First-principles data

Co5 Fe1 [Cmmm, no. 65], (010) face, film 10.5 angstroms in thickness by DFT (PBEsol) -> work function φ 4.72 eV